| formula | system | functional | remark | ΔEel for the reaction [eV] | reaction free energy at 200 °C with each gas at 1 bar [eV] | reaction free energy at 300 °C with each gas at 1 bar [eV] | reaction free energy at 400 °C with each gas at 1 bar [eV] |
|---|---|---|---|---|---|---|---|
| deposition of Mo(s) from MoOCl4(g) and 1/2 CH3CH(CH3)OH(g), releasing 3/2 CO(g) and 4 HCl(g) | - | optB88-vdW//rev-vdW-DF2 | this method missed its lab check, putting depositions too far uphill | 4.04 | 0.89 | 0.34 | -0.22 |
| reaction Ni(acac)2(g) + 2 SiH4(g) → NiSi2(s) + 3 C2H2(g) + 4 CO(g) + 8 H2(g) | acac: acetylacetonate | r²SCAN+rVV10//rev-vdW-DF2 | this method missed its lab check, putting depositions too far uphill | 13.17 | 3.66 | 1.99 | 0.31 |
| reaction Rh(CH2CHCH2)(CO)2(g) + 1/4 N2H4(g) → Rh(s) + CH3CHCH2(g) + 2 CO(g) + 1/4 N2(g) | - | RPBE//rev-vdW-DF2 | this method missed its lab check, putting depositions too far uphill | 0.66 | -0.83 | -1.11 | -1.39 |
| reaction Ru(cymene)(chd)(g) + 16 HCOOH(g) → Ru(s) + 32 CO(g) + 27 H2(g) | chd: 1,3-cyclohexadiene, cymene: p-cymene | r²SCAN+rVV10//rev-vdW-DF2 | this method missed its lab check, putting depositions too far uphill | 44.34 | 9.35 | 3.53 | -2.33 |
| reaction NbBr5(g) + 13/8 Si2H6(g) → NbSi2(s) + 5/4 SiBr4(g) + 39/8 H2(g), per NbBr5 consumed | - | RPBE//rev-vdW-DF2 | this method missed its lab check, putting depositions too far uphill | -1.65 | -3.37 | -3.68 | -4.00 |
| reaction 5/2 [Al(N(CH3)2)3]2(g) + TiF4(g) → TiAl(s) + 4 AlF(g) + 15/2 HN(CH3)2(g) + 15/2 CH3NCH2(g) | - | rev-vdW-DF2 | this method missed its lab check, putting depositions too far uphill | 22.46 | 8.90 | 6.30 | 3.72 |
| the reaction Co(iPr-amd)2(g) + 9 H2(g) → Co(s) + 4 HCN(g) + 12 CH4(g) | iPr-amd: N,N'-diisopropylacetamidinate | rev-vdW-DF2 | this method missed its lab check, putting depositions too far uphill | -2.42 | -7.17 | -8.25 | -9.28 |
| the reaction NiCp2(g) + 3 SiH2Cl2(g) → NiSi(s) + 2 SiCl2(g) + 5 C2H2(g) + 2 H2(g) + 2 HCl(g) | - | rev-vdW-DF2 | this method missed its lab check, putting depositions too far uphill | 12.77 | 7.09 | 6.03 | 4.97 |
| reaction Cu(dmap)2(g) + 4 AlH3(N(CH3)3)(g) → CuAl2(s) + 2 AlH2(dmap)(g) + 4 N(CH3)3(g) + 4 H2(g) | dmap: 1-dimethylamino-2-propoxide | rev-vdW-DF2 | this method missed its lab check, putting depositions too far uphill | -3.49 | -6.74 | -7.37 | -8.00 |
| reaction Ru(Me-amd)2(CO)2(g) + 6 AlH3(N(CH3)3)(g) → RuAl6(s) + 6 N(CH3)3(g) + 2 CH3CHNCH3(g) + CH3NCH2(g) + 2 CO(g) + 7 H2(g) + NH3(g) | Me-amd: N,N'-dimethylacetamidinate | r²SCAN+rVV10//rev-vdW-DF2 | this method missed its lab check, putting depositions too far uphill | 0.34 | -7.39 | -8.92 | -10.46 |
| reaction 3 MoBr4(g) + 7/2 SiH2I2(g) → Mo3Si(s) + 5/2 SiBr2(g) + 7 HBr(g) + 7 I(g) | - | r²SCAN+rVV10//rev-vdW-DF2 | this method missed its lab check, putting depositions too far uphill | 14.84 | 9.36 | 8.26 | 7.18 |
| reaction 11 Al(C2H5)3(g) + 2 Ta(CH3)3Cl2(g) → Ta2Al(s) + 6 Al(C2H5)2(CH3)(g) + 4 Al(C2H5)2Cl(g) + 13/2 C2H4(g) + 13/2 C2H6(g) | - | optB88-vdW//rev-vdW-DF2 | this method missed its lab check, putting depositions too far uphill | -1.98 | -8.83 | -10.18 | -11.50 |
| reaction 3/2 MoSi2(s) + Mo(N(CH3)2)4(g) → Si3N4(s) + 5/2 MoC(s) + H2(g) + 11/2 CH4(g) | - | RPBE//rev-vdW-DF2 | this method missed its lab check, putting depositions too far uphill | -9.07 | -12.60 | -13.19 | -13.77 |
| the reaction 2 Ni(CH2CHCH2)Cp(g) + SiH2Cl2(g) → Ni2Si(s) + 2 CpH(g) + 2 CH2CCH2(g) + 2 HCl(g) | - | rev-vdW-DF2 | this method missed its lab check, putting depositions too far uphill | 1.56 | -0.80 | -1.25 | -1.69 |
| reaction Ti(CH3)2Cp2(g) + 2 SiH3N(CH3)2(g) → TiSi2(s) + 2 CH3NCH2(g) + 6 C2H4(g) | - | optB88-vdW//rev-vdW-DF2 | this method missed its lab check, putting depositions too far uphill | 3.87 | 0.11 | -0.67 | -1.43 |
| reaction 7 Al(CH3CH(CH2)CH3)3(g) + TiCl4(g) → Al3Ti(s) + 4 Al(CH3CH(CH2)CH3)2Cl(g) + 13 CH3C(CH2)CH3(g) + 13/2 H2(g) | - | rev-vdW-DF2 | this method missed its lab check, putting depositions too far uphill | 7.41 | -5.48 | -7.78 | -10.09 |
| reaction TaBr5(g) + 7 SiH2Cl2(g) → TaSi2(s) + 5/2 SiHCl3(g) + 5/2 SiH2Br2(g) + 13/2 HCl(g) | - | r²SCAN+rVV10//rev-vdW-DF2 | this method missed its lab check, putting depositions too far uphill | 3.65 | 1.60 | 1.20 | 0.80 |
| reaction 3 IrF6(g) + 35/4 SiH4(g) → Ir3Si5(s) + 15/4 SiF4(g) + 16 H2(g) + 3 HF(g) | - | rev-vdW-DF2 | this method missed its lab check, putting depositions too far uphill | -43.09 | -48.86 | -50.00 | -51.18 |
| reaction WF6(g) + 7/2 SiH4(g) → WSi2(s) + 3/2 SiF4(g) + 7 H2(g) | - | RPBE//rev-vdW-DF2 | this method missed its lab check, putting depositions too far uphill | -5.39 | -7.46 | -7.85 | -8.25 |
| the reaction 5 Ta(CH3)3Cl2(g) + 32 SiHCl3(g) → Ta5Si3(s) + 15 SiCl3CH3(g) + 14 SiCl4(g) + 27/2 H2(g) + 5 HCl(g) | - | r²SCAN+rVV10//rev-vdW-DF2 | this method missed its lab check, putting depositions too far uphill | -12.59 | -15.87 | -16.50 | -17.13 |
| the reaction IrCp(CO)2(g) + 1/6 (CH3)3CNH2(g) → Ir(s) + CpH(g) + 1/6 CH3CCH(g) + 1/6 HCN(g) + 2 CO(g) | - | optB88-vdW//rev-vdW-DF2 | this method missed its lab check, putting depositions too far uphill | 1.99 | 0.28 | -0.04 | -0.35 |
| reaction 2 RuCl4(g) + 7 [Al(CH3)2Cl]2(g) → Ru2Al3(s) + 11 Al(CH3)Cl2(g) + 17 CH3(g) | - | RPBE//rev-vdW-DF2 | this method missed its lab check, putting depositions too far uphill | 20.90 | 5.33 | 2.51 | -0.28 |
| reaction Al(CH3CH(CH2)CH3)3(g) + Rh(acac)(CO)2(g) → RhAl(s) + CH3CCC(CH3)O(g) + 3 CH3C(CH2)CH3(g) + 2 CO(g) + H2(g) + H2O(g) | acac: acetylacetonate | RPBE//rev-vdW-DF2 | this method missed its lab check, putting depositions too far uphill | 2.17 | -2.83 | -3.76 | -4.68 |
| reaction Pt(CH2CHCH2)2(g) + 2 SiH3Cl(g) → PtSi(s) + 2 CH3CHCH2(g) + SiCl2(g) + 2 H2(g) | - | rev-vdW-DF2 | this method missed its lab check, putting depositions too far uphill | -2.12 | -3.48 | -3.77 | -4.06 |
| net deposition reaction Mo(CO)6 (g) + 2 SiH3N(CH3)2 (g) -> MoSi2 (s) + 2 HN(CH3)2 (g) + 6 CO (g) + 2 H2 (g) | - | rev-vdW-DF2 | this method missed its lab check, putting depositions too far uphill | 3.81 | -0.85 | -1.76 | -2.67 |
| the reaction Co(CO)3(NO)(g) + 2/3 Si3H8(g) → CoSi2(s) + 3 CO(g) + 8/3 H2(g) + NO(g) | - | optB88-vdW//rev-vdW-DF2 | this method missed its lab check, putting depositions too far uphill | 2.16 | -0.99 | -1.58 | -2.16 |
| reaction 13/15 Al3Ta(s) + TaCl5(g) → 14/15 Ta2Al(s) + 5/6 [AlCl3]2(g) | - | r²SCAN+rVV10//rev-vdW-DF2 | this method missed its lab check, putting depositions too far uphill | -1.80 | -1.72 | -1.70 | -1.69 |
| reaction 2 Co(CH2CHCH2)(CO)3(g) + SiH2Cl2(g) → Co2Si(s) + C2H4(g) + 2 C2H2(g) + 6 CO(g) + H2(g) + 2 HCl(g) | - | optB88-vdW//rev-vdW-DF2 | this method missed its lab check, putting depositions too far uphill | 9.84 | 3.03 | 1.78 | 0.53 |
| reaction 3 Pt(MeCp)(CH3)3(g) + SiHCl3(g) → Pt3Si(s) + 3 cyclo[C(CH2)CHCHCHCH](g) + 2 C2H4(g) + 5 CH4(g) + 3 HCl(g) | - | r²SCAN+rVV10//rev-vdW-DF2 | this method missed its lab check, putting depositions too far uphill | -0.39 | -6.58 | -7.73 | -8.87 |
| the reaction 53/3 CuAl2(s) + Cu(dmap)2(g) → 2/3 Al2O3(s) + 10/3 Al4C3(s) + 56/3 CuAl(s) + 2 AlN(s) + 12 H2(g) | dmap: 1-dimethylamino-2-propoxide | RPBE//rev-vdW-DF2 | this method missed its lab check, putting depositions too far uphill | -9.52 | -17.27 | -18.29 | -19.34 |
| the reaction 1/2 [Al(N(CH3)2)3]2(g) + IrCp(CO)2(g) → IrAl(s) + CpH(g) + 3 CH3NCH2(g) + 2 CO(g) + H2(g) | - | optB88-vdW//rev-vdW-DF2 | this method missed its lab check, putting depositions too far uphill | 4.75 | 0.10 | -0.74 | -1.58 |
| reaction 3 Rh(acac)3(g) + 4 SiH4(g) → Rh3Si4(s) + 9 CH3CCH(g) + 63/8 CH2CO(g) + 9/4 CO2(g) + 8 H2(g) + 45/8 H2O(g) | acac: acetylacetonate | rev-vdW-DF2 | this method missed its lab check, putting depositions too far uphill | 22.58 | 0.66 | -3.41 | -7.47 |